Simulation summary

* (001) orthorhombic CaPtH4 surface (space group Immm), 10.2 Å thick film: HISS theoretical band gap 2.86 eV
* orthorhombic CaPdAs2 (space group Cmcm): r²SCAN theoretical band gap 0.00 eV